With PBEsol ΔSCF on r2SCAN+rVV10 geometries, we obtain for an O atom (bonded to C and Si; one of 2 alike) of intact adsorbed Si(OEt)4 on pristine monoclinic HfO₂(001) (coverage 0.95 per nm²) (remark: not checked against measurements; the surface is metastable, as it has a lower form; partly dissociated, with a bond stretched by over 18%; at best metastable, as a reacted form is lower) a core-level O 1s binding-energy shift (relative to O bonded to C and Si in gaseous Si(OEt)4) of 0.05 eV.